According to SevenNet-0 (machine-learned potential), CaBePH (P3m1) has a bulk modulus of 70 GPa. According to LDA, Zn2SnSiW2O12 (P-3) has a calculated electronic band gap of 2.2 eV. At the EAM (force field) level, Ta2W4Mo (R-3m) (under uniaxial strain of -2.4% in the [0001] direction) shows an energy relative to the unstrained structure of 10.40 meV per atom and a uniaxial stress (+ tensile, − compressive) of -8.751 GPa. At the HSEsol level, C7H7BrN2S (P-1) (at 2 GPa) shows an electron band mass of 2.19 m0. According to HSE06, Mg4SnSe5 (R-3m) (+2.25% shear deformation between [0001] and [11-20]) has a calculated lowest direct band-gap energy E_dir of 1.993 eV and a hole effective mass (harmonic mean over directions) of 0.594 m0. At the r²SCAN level, Ba4MgAgSn4 (Cm) (+2.25% shear deformation between [100] and [010]) shows an average nearest-neighbor distance ⟨d_NN⟩ of 3.200 Å, a smallest first-neighbour distance of barium of 3.508 Å and a longest center-to-vertex distance in the Ba coordination polyhedron of 4.729 Å. At the mBEEF level, Mg6MnAs2 (P-62c) (remark: not the ground state; doubtful: it includes the strain energy of another functional's geometry) shows a formation enthalpy of -0.2 eV/atom. At the LDA level, fluorite-type NiSi2 (+1.5% (001) biaxial strain) (remark: without LO-TO splitting) shows a highest optical phonon frequency at Γ of 358 cm⁻¹. At the PBEsol level, Ag2AlGaTe4 (Pc) shows a cell volume per atom of 30 A^3/atom. At the r²SCAN level, AgPtCuAl5 (P4mm) (under uniaxial strain of +1.5% in the [001] direction) shows a density of states N(E) averaged over approximately E_F ± 0.2 eV of 0.274 states/eV per atom, an energy relative to the unstrained structure of 1.376 meV per atom and a uniaxial stress (+ tensile, − compressive) of 1.711 GPa. At the LDA level, PtSeO4 (Cmcm) shows an electron band mass of 0.49 m0. According to PBEsol+DMFT, V3RhGaTe8 (R3m) has a largest persistent d-electron local moment in the paramagnet of 0.970 μB, a maximum equal-time d-shell moment of 2.091 μB and a quasiparticle mass renormalization of 2.157. According to vdW-DF3-opt1, CoNiCu4Al4 (Cm) (P = 1.5 GPa) has a density of states N(E) averaged over approximately E_F ± 0.2 eV of 0.526 states/eV per atom. At the PET-OMAD-S+D3(BJ) (machine-learned potential) level, LiHTe (Pmc21) (remark: without LO-TO splitting) shows a highest optical phonon frequency at Γ of 2007 cm⁻¹. At the HSEsol level, MgMnO2 (P21/m) shows a calculated lowest direct band-gap energy E_dir of 3.741 eV and a largest local spin magnetic moment μ_spin of 4.522 μB. According to SevenNet-l3i5 (machine-learned potential), MnPt2 (Pnma) has a cell volume per atom of 15 A^3/atom.